Computed values

InMgCa (Pnma) / r2SCAN meta-GGA / unscreened plasma energy of the conduction electrons 3.50 eV / minimum unscreened ħω_p over polarizations 3.26 eV / lowest bulk plasmon energy 10.99 eV / localized surface plasmon resonance quality factor −ε1/ε2 at 633 nm 0.46 / fraction of incident sunlight absorbed by an opaque specimen 38 % / luminous transmittance of a 10 nm thick film 27 %
Na4ZnP6O18·6H2O (P-1) / r2SCAN meta-GGA / principal component of the electric field gradient at the zinc site 1.85 ×10²¹ V/m² / EFG asymmetry parameter η at the Zn site 0.49 / size of the Zn NMR quadrupolar coupling CQ 5.46 MHz / highest ν_NQR(Zn) 1.57 MHz
Ag2IrLa4 (C2/m) / r2SCAN meta-GGA / average QTAIM charge of La 1.09 e / average QTAIM charge of Ir -2.10 e / average QTAIM charge of Ag -1.14 e
BiGa2Mg4 (I-4m2) / r2SCAN meta-GGA / size of the Bi NMR quadrupolar coupling CQ 325 MHz / highest ν_NQR(Bi) 53.2 MHz
Ni5ScGe2 (Immm) / r2SCAN meta-GGA / C_abs/V of a small sphere in water (400–700 nm) 20 μm²/μm³ / C_abs/V of a small sphere in water (700–1350 nm) 4.0 μm²/μm³
CdCaRbCl5 (C2/c) / r2SCAN+rVV10 / me* 0.55 m₀
IrAs3O9 (P-1) / HSE06 hybrid DFT / calculated minimum direct energy gap 2.68 eV / calculated band gap with SOC 2.41 eV / calculated spin-orbit-corrected direct band-gap energy 2.49 eV
Na7O2I3 (I4/mmm) / r2SCAN meta-GGA / energy separation between the two highest valence bands 0.00 eV